DFT results

At the GFN1-xTB (tight binding) level, SnSi3Ge4 (space group No. 25) (-3% biaxial strain in the (001) plane) shows a calculated band gap of 0.0 eV.